Simulation summary

Calculations on ordered LaTa0.5Nb0.5O4 (C2) ((100) biaxial strain, ε = +1.6%) with DFT-HSE06 yield a calculated energy band gap of 5.55 eV.
With DFT-HSE06, we obtain for Cu3N (Pm-3m) (-0.8% biaxial strain in the (110) plane) a calculated energy band gap of 0.82 eV. Experiment gives unstrained Cu3N (Pm-3m) a band gap of 1.75 eV.